Calculated properties

| crystal | system | functional | remark | shift of the vacuum level from the unmodified surface (against the potential deep in the slab) [eV] |
|---|---|---|---|---|
| rearranged clean β-Ga2O3(010) following O → 2 F substitution at 10.2 sites/nm² | 1.37 nm² cell | r²SCAN+rVV10 | a rebuilt layer, which a real surface needn't reach | 0.82 |
| α-Al2O3(0001) (initially bare) after replacement of 2.9 O/nm² with 2 F per O | 1.37 nm² cell | HSE06//r²SCAN+rVV10 | - | 0.97 |
| hydroxylated anatase TiO2(001), with 4.7 terminal OH per nm², after replacing 4.7 OH per nm² by Cl | 1.28 nm² cell | HSE06//r²SCAN+rVV10 | - | 0.74 |
| hydroxylated monoclinic HfO2(-111) surface bearing 2.3 terminal OH/nm² and 2.3 bridging OH/nm², after 0.8 OH/nm² were substituted by F | 1.31 nm² cell | r²SCAN+rVV10 | - | -0.04 |